Calculated properties

r2SCANh run on Pr2SiO4(CN2) in #2 finished: formation energy = -2.57 eV/atom
DFT-r2SCAN run on In3Se2S2 in #12 finished: formation energy = -0.67 eV/atom
DFT-r2SCAN run on MgNb3N4 in Cmmm finished: formation energy = -1.22 eV/atom
DFT-r2SCAN run on SrFeN2 in P-1 finished: formation energy = -0.57 eV/atom
DFT-HSE06 run on Ba7SrTi8O24 in #107 finished: formation energy = -3.23 eV/atom
DFT-r2SCAN run on VMnGa5 in Cmmm finished: formation energy = -0.21 eV/atom
DFT-PBEsol run on Zr5N6 in #12 finished: formation energy = -1.76 eV/atom
HSEsol run on CuAu-I ordered InGaAs2 finished: formation energy = -0.37 eV/atom
DFT-r2SCAN run on Zn2GaPN4 in I-4 finished: formation energy = -0.59 eV/atom
DFT-r2SCAN run on BaFeF4 in #36 finished: formation energy = -3.29 eV/atom
r2SCAN+U run on CaMg6MnO8 in P4/mmm finished: formation energy = -2.85 eV/atom
r2SCANh run on BaTi2Nb2O6 in P4/mmm finished: formation energy = -2.89 eV/atom